Computed values

| formula | space group | case | method | result |
|---|---|---|---|---|
| rhombohedral As2SSe2 | R-3m, #166 | nanosheet, layer number N = 1 | HSE06+D3 | avg. NN distance rNN 2.602 angstrom; thickness excluding van der Waals radii 6.193 angstrom; lattice parameter along the a axis 3.685 angstrom |
| trigonal RaAs2O6(10-11) | P-31m, #162 | d_slab = 10.4 Å | HSE06 hybrid DFT | avg. NN distance rNN 1.890 angstrom; extent of the slab's atomic coordinates along the surface normal 9.308 angstrom; separation of the closest pair of atoms 1.668 angstrom |
| trigonal TaCo2NiSi5(11-20) | P3m1, #156 | d_slab = 3.8 Å | DFT (PBEsol) | avg. NN distance rNN 2.302 angstrom; extent of the slab's atomic coordinates along the surface normal 2.341 angstrom; separation of the closest pair of atoms 2.284 angstrom |
| Ca3PtAl3Sn2 | P-62m | (10-10) surface, 6.3 Å film | r2SCAN meta-GGA | avg. NN distance rNN 2.814 angstrom; extent of the slab's atomic coordinates along the surface normal 5.155 angstrom; separation of the closest pair of atoms 2.628 angstrom |
| tetragonal Nb5Pt4Cu(110) | P4/mmm, #123 | d_slab = 7.9 Å | r2SCAN meta-GGA | avg. NN distance rNN 2.723 angstrom; extent of the slab's atomic coordinates along the surface normal 6.050 angstrom; separation of the closest pair of atoms 2.630 angstrom |
| NiSbO2 | C2221 | (110) surface, 8.8 Å film | DFT (PBEsol) | avg. NN distance rNN 1.975 angstrom; extent of the slab's atomic coordinates along the surface normal 7.147 angstrom; separation of the closest pair of atoms 1.893 angstrom |
| rhombohedral Ta2CSb2 | R-3m, #166 | nanosheet, 3L | r2SCAN+D3(BJ) | avg. NN distance rNN 2.500 angstrom; thickness excluding van der Waals radii 28.36 angstrom; mean layer spacing 10.72 angstrom |
| monoclinic CaLaAgTe3(010) | P2_1/m, #11 | d_slab = 8.7 Å | DFT (PBEsol) | avg. NN distance rNN 2.888 angstrom; extent of the slab's atomic coordinates along the surface normal 7.417 angstrom; separation of the closest pair of atoms 2.718 angstrom |
| monoclinic Ni7Zn3(010) | C2/m, #12 | d_slab = 7.2 Å | DFT (PBEsol) | avg. NN distance rNN 2.416 angstrom; extent of the slab's atomic coordinates along the surface normal 5.577 angstrom; separation of the closest pair of atoms 2.385 angstrom |
| orthorhombic La3InGe(110) | Fmmm, #69 | d_slab = 8.7 Å | r2SCAN meta-GGA | avg. NN distance rNN 2.996 angstrom; extent of the slab's atomic coordinates along the surface normal 7.936 angstrom; separation of the closest pair of atoms 2.848 angstrom |
| rhombohedral BaCa2Zn2Ga2(11-20) | R-3m, #166 | d_slab = 6.8 Å | r2SCAN meta-GGA | avg. NN distance rNN 2.839 angstrom; extent of the slab's atomic coordinates along the surface normal 5.776 angstrom; separation of the closest pair of atoms 2.546 angstrom |
| orthorhombic Ta5Pd(010) | Cmmm, #65 | d_slab = 20.2 Å | r2SCAN meta-GGA | avg. NN distance rNN 2.764 angstrom; extent of the slab's atomic coordinates along the surface normal 17.97 angstrom; separation of the closest pair of atoms 2.722 angstrom |
| rhombohedral La4AsTe3(10-10) | R-3m, #166 | d_slab = 6.4 Å | r2SCAN meta-GGA | avg. NN distance rNN 3.073 angstrom; extent of the slab's atomic coordinates along the surface normal 9.555 angstrom; separation of the closest pair of atoms 2.870 angstrom |
| CaGe3 | - | film, in (101) orientation,, about 13 Å thick, with tin in place of the outermost germanium | DFT (PBEsol) | avg. NN distance rNN 2.733 angstrom; thickness excluding van der Waals radii 12.36 angstrom; separation between a replacement atom and the closest atom in the rest of the thin film 2.817 angstrom |
| monoclinic CsThS2F(100) | P2_1/m, #11 | d_slab = 7.9 Å | r2SCAN meta-GGA | avg. NN distance rNN 2.566 angstrom; extent of the slab's atomic coordinates along the surface normal 5.207 angstrom; separation of the closest pair of atoms 2.158 angstrom |
| tetragonal ordered Rb0.5Li0.5Br(100) | P4/nmm, #129 | d_slab = 10.0 Å | HSE06 hybrid DFT | avg. NN distance rNN 2.733 angstrom; extent of the slab's atomic coordinates along the surface normal 8.147 angstrom; separation of the closest pair of atoms 2.436 angstrom |
| trigonal Mg2PbF6(11-20) | P-31m, #162 | d_slab = 10.6 Å | r2SCAN meta-GGA | avg. NN distance rNN 1.999 angstrom; extent of the slab's atomic coordinates along the surface normal 9.556 angstrom; separation of the closest pair of atoms 1.898 angstrom |
| orthorhombic AgSbS(100) | Pnma, #62 | d_slab = 6.2 Å | HSE06 hybrid DFT | avg. NN distance rNN 2.434 angstrom; extent of the slab's atomic coordinates along the surface normal 4.256 angstrom; separation of the closest pair of atoms 2.405 angstrom |
| tetragonal Y5RuCu4(110) | P4/mmm, #123 | d_slab = 9.6 Å | r2SCAN meta-GGA | avg. NN distance rNN 2.818 angstrom; extent of the slab's atomic coordinates along the surface normal 7.554 angstrom; separation of the closest pair of atoms 2.760 angstrom |
| BaAgAsTe3 | P21/m | (110) surface, 3.9 Å film | r2SCAN meta-GGA | avg. NN distance rNN 2.759 angstrom; extent of the slab's atomic coordinates along the surface normal 4.645 angstrom; separation of the closest pair of atoms 2.527 angstrom |
| Hf2Au3 | - | film, in (110) orientation,, about 7 Å thick, with silver in place of the outermost gold | DFT (PBEsol) | avg. NN distance rNN 2.813 angstrom; thickness excluding van der Waals radii 5.187 angstrom; separation between a replacement atom and the closest atom in the rest of the thin film 2.901 angstrom |
| monoclinic Nb2Al3(100) | C2/m, #12 | d_slab = 3.5 Å | r2SCAN meta-GGA | avg. NN distance rNN 2.718 angstrom; extent of the slab's atomic coordinates along the surface normal 2.584 angstrom; separation of the closest pair of atoms 2.696 angstrom |
| Hf2TiTe6 | C2/m | sheet, 1 layer | r2SCAN+D3(BJ) | avg. NN distance rNN 2.828 angstrom; thickness excluding van der Waals radii 3.545 angstrom; lattice parameter along the a axis 3.914 angstrom; lattice parameter b 20.33 angstrom |
| rhombohedral RuTlF6(11-20) | R-3m, #166 | d_slab = 3.8 Å | DFT (PBEsol) | avg. NN distance rNN 1.979 angstrom; extent of the slab's atomic coordinates along the surface normal 2.599 angstrom; separation of the closest pair of atoms 1.864 angstrom |